Calculated properties

[DFT-PBE] yttrium scandate (YScO3) (space group I4/mcm, tetragonal): lowest q = 0 optical phonon frequency ν_opt (minus sign if imaginary) = -248.8 cm^-1
[HSE06@PBE] zinc blende indium phosphide: theoretical E_g^dir = 1.242 eV; vs lab value: band gap 1.29 eV (zincblende, 300 K)